First-principles data

ZrBaCs3SbTe3 [No. 14] by HSE06 hybrid DFT => computed minimum direct energy gap 2.26 eV
SnTh5O12 [No. 29] by HSE06 hybrid DFT => computed minimum direct energy gap 4.28 eV, ρ_calc 9.61 g/cc, decomposition energy ΔEd (compound minus competing phases) 18 meV/atom
NaRuO3 [Pnma] by HSE06 hybrid DFT => computed minimum direct energy gap 1.42 eV
ZnAg2SiTe4 [No. 82] by HSE06 hybrid DFT => computed minimum direct energy gap 1.56 eV
SnTiRu2 [No. 139] by HSE06 hybrid DFT => computed minimum direct energy gap 1.03 eV
La4Si2O7S3 [No. 141] by HSE06 hybrid DFT => computed minimum direct energy gap 3.74 eV
stannite Cu2HgSiTe4 [I-42m] by HSEsol => computed minimum direct energy gap 0.90 eV, ρ_calc 6.61 g/cc, decomposition energy ΔEd (compound minus competing phases) -20 meV/atom; vs experiment: density 6.551 g/cm³ (stannite, 300 K, X-ray)
ZnBaOSe [No. 160] by rev-vdW-DF2 => computed minimum direct energy gap 1.90 eV
indium β-alumina (Al11InO17) by HSE06 hybrid DFT => computed minimum direct energy gap 4.80 eV
Zn2HgK2GeTe6 [No. 15] by HSE06 hybrid DFT => computed minimum direct energy gap 1.25 eV
NbGaSrBaO6 [No. 216] by PBE0 => computed minimum direct energy gap 5.70 eV, computed E_gap with SO coupling 5.67 eV, ρ_calc 6.36 g/cc, decomposition energy ΔEd (compound minus competing phases) 15 meV/atom
CaPt3O6 [C2/m] by HSE06 hybrid DFT => computed minimum direct energy gap 2.58 eV